Computed values

Compound; Space group; Case; Method; Remark; Result
gas-phase reaction Zr(OMe)3(SH) → Zr(OMe)3 + SH; -; -; a collision-limit estimate on ωB97M(2)//PBE0-D3(BJ); not checked against measurements; "upper-limit estimate of log10(k∞ / s⁻¹) at T = 200 °C -23.8; upper-limit estimate of log10(k∞ / s⁻¹) at T = 300 °C -16.5; upper-limit estimate of log10(k∞ / s⁻¹) at T = 400 °C -11.3"
solid Sn(tBu)2(OAc)2; -; molecular crystal, space group P21/c, 4 formula units per primitive cell; rev-vdW-DF2; -; "average Sn–O bond length 2.163 Å; average Sn–C bond length 2.214 Å; shortest intermolecular d(O···H) 2.43 Å; shortest intermolecular d(C···H) 2.89 Å; smallest intermolecular H–H separation 2.33 Å"
a 5-layer stack of WS2 in AbA BcB CaC AbA BaB stacking; -; sites lettered from the bottom, anions in capitals; HSE06 on r²SCAN+rVV10 geometries; not checked against measurements; "VB edge position at Γ relative to E_vac on the upper side -5.566 eV; fraction of the VBM state localized on layer 1 from the bottom 2 %; fraction of the VBM state localized on layer 2 from the bottom 14 %; fraction of the VBM state localized on layer 3 from the bottom 36 %; fraction of the VBM state localized on layer 4 from the bottom 38 %; fraction of the VBM state localized on layer 5 from the bottom 10 %"
diamond (C); -; Mn at an interstitial site, charge +1, no free-carrier scattering; PBEsol (partly with r²SCAN force constants) + T-matrix and Boltzmann transport; "the same calculation in r2SCAN missed its lab check on dopants that give free carriers; from a small supercell, whose images affect the defect strongly; rough, as a distortion around the defect is nearly unstable"; "defect concentration at which κ_latt(300 K) is 10% below its defect-free value 6.8e+17 cm⁻³; defect concentration at which κ_latt(300 K) is 50% below its defect-free value 9.2e+18 cm⁻³"
a-InGaZnO (In:Ga:Zn = 1:4:1); -; "O vacancy (charge +1; the missing O was bonded to 3 In and 1 Ga; nearest metals Ga at 1.9 Å, In at 2.3 Å, In at 2.6 Å, In at 2.6 Å and Ga at 3.2 Å)"; HSE06 on r²SCAN geometries; "not checked against measurements; a learned potential made the glass; this form is never the stable one in HSE06"; "standard deviation of the complete electron paramagnetic resonance line shape from hyperfine coupling to indium, gallium and hydrogen nuclei 102.7 mT; second-moment width √M2 of the full In, Ga and H ESR hyperfine envelope omitting the nucleus with the largest share of M2 63.0 mT; unpaired-spin participation ratio relative to the cell size (about 170 atoms) 0.056"
Cu (111), bare; -; "bis(cyclopentadienyl)ruthenium adsorbed on a full inhibitor layer of acetic acid (bound by AcOH → C2H3O2* + ½ H2; 6.7 per nm²), 1.48 nm² cell"; transition-state theory on r²SCAN+rVV10; "not checked against measurements; with estimated vibrations"; decadic logarithm of the molecular desorption rate constant in s⁻¹ at 150 °C 12.3
amorphous InGaZnO4; -; "Ga atom (bonded to 5 O; 3.93 Å from the defect) at an O vacancy holding one H (charge +1; as H on metal; the missing O was bonded to 2 In and 2 Zn; nearest metals In at 2.0 Å, Zn at 2.2 Å, Zn at 2.2 Å, In at 2.6 Å and Zn at 3.2 Å)"; LAK on r²SCAN geometries; "such values missed their lab check; a learned potential made the glass"; ⁷¹Ga NMR quadrupolar coupling parameter C_Q 16.2 MHz
bare tetragonal W2N(001), of the β-Mo2N type; -; reaction SiMe3(NMe2) → SiMe3* + NMe2* (SiMe3(NMe2) = (dimethylamino)trimethylsilane), 1.46 nm² cell, gas at 10 Pa; transition-state theory on optB88-vdW//r²SCAN+rVV10; "r2SCAN+rVV10 missed its lab check on sticking probabilities; a lower path may exist; a structure isn't fully relaxed; its electronic state is in doubt; the slab has a lower form; with estimated vibrations"; log10 of the rate constant from the adsorbed state in s⁻¹ at 250 °C 3.5
baddeleyite-type HfO2; -; Ni substituting for Hf, in its lowest form at each charge; HSE06; "the spin is unsure; not checked against measurements"; "defect relaxation volume in charge state -1 at EF = E_VBM -2.2 Å³; defect relaxation volume in charge state -1 at EF = E_CBM -2.2 Å³"
gas-phase reaction NbBr3 → NbBr2 + Br; -; -; ωB97M-V//PBE0-D3(BJ); not checked against measurements; ΔH_rxn at 298 K 345.9 kJ/mol
amorphous oxide of In and Zn in the atomic ratio 2:1; -; "O atom (bonded to 2 In and 2 Zn; 3.00 Å from the defect) at interstitial H (charge +1; as a hydroxyl; nearest metals Zn at 2.4 Å, Zn at 2.5 Å, In at 2.6 Å, In at 2.7 Å and In at 2.9 Å)"; LAK on r²SCAN geometries; "such values missed their lab check; a learned potential made the glass; the sign means little, as η is near 1"; nuclear quadrupole coupling constant C_Q of ¹⁷O 0.87 MHz
a free-standing (-111) film of 6 cation layers cut from monoclinic (P21/c) HfO2; -; bare, doped with 1 Nb for Hf and 1 N for O per 44 Å² cell, dopants in the middle layers; r²SCAN on r²SCAN+rVV10 geometries; not checked against measurements; "solution energy (taking up monoclinic NbON and giving off monoclinic HfO2) 0.545 eV per Nb; absolute value of the change in the vacuum potential jump on dopant incorporation 0.06 eV"
OH/H2O-terminated GaN(0001) (3:1 ratio, one ligand on every top Ga); -; etch step *Ga + *OH + HF(g) + H2O(g) → *Ga-F + H2O(g) + H2O(g) (HF turning OH into H2O, with H2O as the proton's relay), 1.05 nm² cell; HSE06-D3(BJ)//r²SCAN+rVV10; "not checked against measurements; a barrierless path may exist; a lower path may exist; other bonds change too; the polar slab has an unscreened field; the surface is metastable, as it has a lower form"; "barrier height measured from the adsorbed state 0.54 eV; overall activation energy with desorption included, taken as the largest climb from any state to a later one 1.13 eV"
amorphous In-Ga oxide (In:Ga = 1:2); -; "O atom (bonded to 2 In and 1 Ga; 3.97 Å from the defect) at interstitial H (charge -1; as H on metal; nearest metals In at 1.8 Å, Ga at 2.1 Å, Ga at 3.1 Å, Ga at 3.4 Å and Ga at 3.7 Å)"; HSE06 on r²SCAN geometries; "such values missed their lab check; a learned potential made the glass; usually not the lowest form at this charge"; nuclear quadrupole coupling constant C_Q of ¹⁷O 4.51 MHz
cyclo[CH(SiCl3)CHCHCHCH]* dissociation to cyclo[CH(SiCl2)CHCHCHCH]* + Cl* over the Sc/Si-terminated (010) surface of ScSi (indexed with c < a < b); -; -; harmonic transition-state theory on RPBE//rev-vdW-DF2; -; "log10 of the forward rate constant in s⁻¹ at 200 °C 9.2; log10 of the forward rate constant in s⁻¹ at 300 °C 9.7; log10 of the forward rate constant in s⁻¹ at 400 °C 10.1; log10 of the reactive sticking probability at 300 °C -5.5"
Σ3 (112)[1-10] symmetric tilt grain boundary of CsCl-structured NiAl with substitutional Ta on Ni sites; -; 1.24 solute atoms per nm²; r²SCAN + Landauer transport; "this method missed its lab check on pure metals' clean boundaries; may not be converged"; "additional specific resistance due to the solute 0.349 fΩ m²; areal resistance 0.639 fΩ m²; mean electron reflectivity 40.1 %; specific Landauer conductance (per unit area) 0.6266 ×10¹⁵ S/m²"
CoSi; P213; free-standing 1.1 nm thick (100) film, 20 atomic layers, both faces Co/Si-terminated and cut 0.87 Å above the next Co/Si layer, with 5.2 F atoms/nm² adsorbed in an ordered layer on the top face; r2SCAN; "magnetic here, unlike the bulk, perhaps spuriously; functionals differ widely on its moments"; DOS at EF per conductor atom 0.304 states/(eV atom)
H-terminated Si(111) with one H per top-layer Si atom; -; etch step (*Si)3SiH + H2O(g) + NH3(g) → (*Si)3Si(OH) + H2(g) + NH3(g) (H2O replacing H, with NH3 as the proton's relay), 1.15 nm² cell; ωB97M-V//r²SCAN+rVV10; not checked against measurements; "coadsorption energy of the two molecules before reaction (negative = bound) -0.54 eV; energy change of reaction, separated reactants to products after desorption -0.54 eV; E(adsorbed products) − E(separated reactants) -0.77 eV; energy change on desorption of both gaseous products 0.24 eV"
gaseous La(SH)3; -; name: tris(sulfanyl)lanthanum; binary-encounter-Bethe (BEB) theory on Hartree-Fock orbitals with an ωB97M-V threshold; "not checked against measurements; Hartree-Fock's electronic state may differ from DFT's"; "maximum total electron ionization cross section σ_max 17.4 Å²; electron energy at the ionization cross section maximum 60 eV"
the product complex of the gas-phase ligand exchange GaF3 + SiH2Cl2 → GaHF2 + SiHCl2F; -; singlet; PBE0-D3(BJ)//ωB97X-D3(BJ); not checked against measurements; enthalpy relative to the separated reactants at 298 K -121.3 kJ/mol
Al(CH3CH(CH2)CH3)2(acac) adsorbed on Al-terminated θ-CuAl2(001); -; acac: acetylacetonate; optB88-vdW//rev-vdW-DF2; the same calculation in rev-vdW-DF2 missed its lab check on binding energies; "harmonic free energy of adsorption at 10 Pa and 200 °C -0.64 eV; harmonic free energy of adsorption at 10 Pa and 300 °C -0.29 eV; harmonic free energy of adsorption at 10 Pa and 400 °C 0.06 eV"
Ca and Si co-doped wurtzite GaN (8.33% and 8.33% of cation sites, respectively); -; stress-free, one quasi-random Ga40Ca4Si4N48 cell, single domain; HSE06; the same calculation in r2SCAN+rVV10 missed its lab check; "piezoelectric coefficient d33 3.2 pm/V; piezoelectric coefficient d31 -1.6 pm/V; piezoelectric coefficient d15 -3.6 pm/V; effective thin-film piezoelectric constant d33,f, clamped in plane, along c 2.23 pm/V"
substitutional Pt on the Mo site with an adjacent H adatom in freestanding single-layer 2H-MoS2; -; -; r²SCAN+rVV10; such values missed their lab check; "charge-state transition level (2+/+) referenced to the VBM -0.59 eV; charge-state transition level (2+/+) under the CBM 2.36 eV; CTL (+2/+1) w.r.t. vacuum -6.75 eV; charge-state transition level (+/0) referenced to the VBM 0.46 eV; donor ionization energy (+/0) 1.31 eV; CTL (+1/0) w.r.t. vacuum -5.70 eV"
electron-induced heterolytic cleavage GaCl(AsH3) → Ga(AsH3)⁺ + Cl⁻ in the gas phase; -; -; CCSD(T)//ωB97X-D3(BJ); not checked against measurements; thermodynamic energy threshold E_thr at 0 K 6.55 eV
pair of neutral Be and Si atoms in vacuum; -; lowest electronic state found, classical scattering by the repulsive part of the potential, by centre-of-mass energy; scalar-relativistic r²SCAN; not checked against measurements; "diffusion cross section at 100 eV 1.58 Å²; diffusion cross section at 300 eV 0.756 Å²; diffusion cross section at 1000 eV 0.285 Å²; diffusion cross section at 3000 eV 0.0900 Å²"
h-BN; P63/mmc; vacancy of B, at the measured lattice, charge -1, spin 1, about D3h symmetry, nucleus: B with 3 N at 1.44 to 1.45 Å, 3.77 Å from the atom with the most spin, mean of 6 alike; r²SCAN on HSE06 geometries; in a test radical the isotropic part was over 25% off the all-electron value; "a_iso(¹¹B) 2.68 MHz; ¹¹B anisotropic hyperfine constant b (A∥ = a + 2b) 0.49 MHz"
Al replacing Si at the (110) twin boundary in NiSi with the MnP structure; -; one solute atom per 0.68 nm²; PBEsol; not checked against measurements; segregation energy at the most stable site, relative to a substitutional site in bulk NiSi (negative = favorable segregation) -0.29 eV
amorphous Ga-Zn oxide (Ga:Zn = 2:1); -; Ga atom (bonded to 4 O at 1.82 to 1.90 Å), defect-free, quenched sample 2; r2SCAN; "such values missed their lab check; a learned potential made the glass"; "⁷¹Ga NMR quadrupolar coupling parameter C_Q -12.1 MHz; quadrupolar asymmetry 0.59"
electron-induced loss of a singly charged hydrogen cation from gas-phase CH3CCl3 leaving neutral CCl3CH2 and 2 free electrons; -; parent molecule: 1,1,1-trichloroethane; B2GP-PLYP-D3(BJ)//ωB97X-D3(BJ); this method's mean absolute error is over its lab check's limit; thermodynamic energy threshold E_thr at 0 K 17.88 eV
InP; F-43m; under a constant hydrostatic pressure of 4 GPa, in tension along [111], other stresses relaxed, stress and strain counted from the hydrostatic state; r2SCAN; -; "effective elastic modulus of the slowest sound wave at tensile strain ε = 10% 16.2 GPa; effective elastic modulus of the slowest sound wave at tensile strain ε = 15% 12.6 GPa"
a-InGaZnO (In:Ga:Zn = 5:1:3); -; "Zn atom (bonded to 4 O and 1 H; to 5 O without the defect; 1.90 Å from the defect) at an O vacancy holding one H (charge -1; as H on metal; the missing O was bonded to 3 In and 1 Zn; nearest metals In at 1.7 Å, Zn at 2.1 Å, In at 2.5 Å, In at 2.6 Å and In at 3.4 Å)"; HSE06 on r²SCAN geometries; "such values missed their lab check; a learned potential made the glass; it may ionize in a larger cell; metals trap two of the electrons, and in HSE06 such forms are almost never as stable as charge +1"; ⁶⁷Zn NQCC (C_Q) -23.7 MHz
dissociation of adsorbed CH2NH into CH2N* and H* on Al-terminated Al3Ta(110); -; -; rev-vdW-DF2; this method missed its lab check; "Ea from the adsorbed reactant 1.28 eV; apparent activation energy relative to the gas-phase reactant -0.30 eV"